Simulation summary

Ta2AlC MAX phase [P63/mmc], In substituting for Ta, 1 in 16
functional: HSE12s
average DOS within approximately ±0.4 eV of the Fermi level: 0.243 states/eV per atom

cubic ordered TaW0.5Mo0.5 [Fm-3m], Mn_{Mo}, on 1 of 8 sublattice sites
functional: MS1
average DOS within approximately ±0.4 eV of the Fermi level: 0.698 states/eV per atom

tetragonal MgYSn2 intermetallic [I-42m]
functional: DFT-HSE06
average DOS within approximately ±0.4 eV of the Fermi level: 0.210 states/eV per atom

tetragonal NbRu2Fe intermetallic [P4/mmm]
functional: DFT-r2SCAN
average DOS within approximately ±0.4 eV of the Fermi level: 0.561 states/eV per atom
degree of spin polarisation around EF: -25.89 %
largest single-site spin moment (m_max): 3.452 Bohr magnetons

trigonal Ba3Al2SnO9 (barium aluminum tin oxide) [P-3m1]
functional: MS-B86bl
average DOS within approximately ±0.4 eV of the Fermi level: 0.748 states/eV per atom

tetragonal Pd12In3Sb (palladium indium antimonide) [P4/mmm], V_{Pd}^{×} (site 5 of 5), 32-atom supercell
functional: HISS
average DOS within approximately ±0.4 eV of the Fermi level: 0.318 states/eV per atom

tetragonal NpNi2Si2 (neptunium nickel silicide) [I4/mmm]
functional: DFT (LDA)
average DOS within approximately ±0.4 eV of the Fermi level: 1.744 states/eV per atom
largest single-site spin moment (m_max): 3.173 Bohr magnetons

CaY2AlO [P4/mmm], neutral Ca vacancy, 30-atom cell
functional: DFT-r2SCAN
average DOS within approximately ±0.4 eV of the Fermi level: 0.368 states/eV per atom

trigonal SrMgCu2Si2 (strontium magnesium copper silicide) [P-3m1]
functional: DFT-r2SCAN
average DOS within approximately ±0.4 eV of the Fermi level: 0.384 states/eV per atom

orthorhombic Ti2NbAl3 intermetallic [Cmmm], Zn_{Al} (next to 4 Al, 2 Nb and 6 Ti), on 1 of 18 sublattice sites
functional: GAM
average DOS within approximately ±0.4 eV of the Fermi level: 0.724 states/eV per atom

Sn4SiGe5 [Cm], Sb substituting for Sn (site 2 of 4), 1 in 12
functional: DFT-r2SCAN
average DOS within approximately ±0.4 eV of the Fermi level: 0.165 states/eV per atom

Heusler FeCo2Ge [Fm-3m], Ti_{Ge}, on 1 of 8 sublattice sites
functional: DFT-PBEsol
remark: doubtful
average DOS within approximately ±0.4 eV of the Fermi level: 0.985 states/eV per atom
degree of spin polarisation around EF: -63.31 %

rhombohedral V2O3, Zr_{V}, on 1 of 16 sublattice sites
functional: DFT-PBEsol
remark: doubtful: the cells may be in different spin or electronic states, so their differences needn't come from the stated change
average DOS within approximately ±0.4 eV of the Fermi level: 0.555 states/eV per atom
degree of spin polarisation around EF: 27.32 %
cell spin magnetic moment: 16.23 Bohr magnetons
largest single-site spin moment (m_max): 1.020 Bohr magnetons

hexagonal Ir2B3 (iridium boride) [P6_3/mmc], O_{i}^{×}, 70-atom supercell
functional: optB88-vdW
remark: doubtful: the cells may differ in a second way, such as a distortion that only some of them made, so their differences needn't come from the stated change
average DOS within approximately ±0.4 eV of the Fermi level: 0.203 states/eV per atom

TaAu2Cu [P4/mmm], neutral O interstitial, 32-atom cell
functional: DFT-HSE06
average DOS within approximately ±0.4 eV of the Fermi level: 0.458 states/eV per atom

Rh6PtGa [C2/m]
functional: r²SCAN+rVV10
average DOS within approximately ±0.4 eV of the Fermi level: 1.162 states/eV per atom